Computed values

1. the gas-phase dissociative electron attachment e⁻ + CBrI2 → CI2 + Br⁻: B2GP-PLYP-D3(BJ)//ωB97X-D3(BJ) (remark: not checked against measurements) thermodynamic threshold (T = 0 K) -0.72 eV
2. interstitial Te inside the layer in free-standing monolayer GaTe: rev-vdW-DF2 (remark: the same atoms are lower as another defect; not checked against measurements) formation energy for q = 0 with μ_Te = E(bulk Te) 1.29 eV, E_form of the neutral defect, Ga-rich 1.87 eV, E_form of the neutral defect, Te-rich 1.29 eV
3. the gas-phase reaction S(NMe2)2 → S(NMe2) + NMe2: a collision-limit estimate on CCSD(T)//PBE0-D3(BJ) (remark: not checked against measurements) log10(k∞,max/s⁻¹) at 200 °C -2.4, log10(k∞,max/s⁻¹) at 300 °C 1.5, log10(k∞,max/s⁻¹) at 400 °C 4.2
4. freestanding 2H-WSe2 (monolayer, 2% biaxial tensile strain) with one adsorbed W atom: HSE06 hybrid DFT stable charge state at midgap Fermi level 0.00 e, maximum stable defect charge q_max 1 e, smallest stable q (signed) -1 e